Simulation summary

We ran rev-vdW-DF2 on Mo3S4Te2 (P3m1) (-3% biaxial strain in the (0001) plane) and found that its volume is 19.7 Å³/atom.

We ran HSE06 on In₄GeSb₂Te (I4̄2m, tetragonal) and found that its volume is 34.0 Å³/atom.

When C₁₄H₁₈Au₂Cl₄N₂ (C2/m, monoclinic) is calculated with r2SCAN+D3(BJ), the formation energy is -0.20 eV/atom.

We ran LDA on MgPb5Se6 (R32) and found that its volume is 32.0 Å³/atom.

We ran HSE12s on CoPd₅Si₃ (I4̄m2, tetragonal) and found that its density of states within about 0.2 eV of the Fermi level is 0.201 states/eV per atom.

When Co₂Pd₃Pt₃ (Fmmm, orthorhombic) is calculated with MACE-MPA-0 (machine-learned potential) (remark: not the ground state), the bulk modulus is 201 GPa.

When WPtNi₂Al₄ (R3m, rhombohedral) (+1.5% uniaxial strain along [11-20]) is calculated with r2SCAN+rVV10, the density of states within about 0.2 eV of the Fermi level is 0.521 states/eV per atom, the energy relative to the unstrained cell is 1.541 meV/atom and the uniaxial stress, positive in tension is 2.514 GPa.

We ran r2SCAN on BiMoN₃ (Ama2, orthorhombic) (+1% uniaxial strain along [100]) and found that its hole mass (harmonic mean over directions) is 0.462 m_e, its energy relative to the unstrained cell is 0.920 meV/atom and its uniaxial stress, positive in tension is 1.938 GPa.